Simulation summary

formula & symmetry & functional & remark & result \\
\hline
Ga2SnF8 & P-3m1 & r2SCAN meta-GGA & - & first-order pressure coefficient of the electronic gap -10.9 meV/GPa; theoretical slope of Eg versus the natural logarithm of volume 0.75 eV; theoretical volume deformation potential of the minimum direct band gap 0.22 eV; bulk modulus −V(∂P/∂V) 69.4 GPa \\
hexagonal intermetallic Tb6FeBi2 & No. 189 & r2SCAN+rVV10 & metallic, and in good metals electrons carry most of the heat & K/μ 1.92; longitudinal wave speed cL 3.27 km/s; transverse elastic wave velocity vt 1.81 km/s; mean acoustic wave velocity 2.02 km/s; TD 198 K; κph,min 0.42 W/(m K) \\
orthorhombic intermetallic MgNbZnIn & No. 47 & r2SCAN meta-GGA & - & color coordinate L* 74; CIELAB a* 1; b* coordinate in CIELAB colour space 3; CIELAB chroma C* 4 \\
tetragonal intermetallic Y5Ru4Sn & No. 123 & r2SCAN meta-GGA & - & number of electrons in occupied 4d states per Y atom 2.0; centre of gravity of the occupied Y 4d states with respect to the Fermi energy -1.89 eV; number of electrons in occupied 4d states per Ru atom 7.5; centre of gravity of the occupied Ru 4d states with respect to the Fermi energy -1.51 eV; number of electrons in occupied 5s states per Sn atom 1.4; centre of gravity of the occupied Sn 5s states with respect to the Fermi energy -7.59 eV \\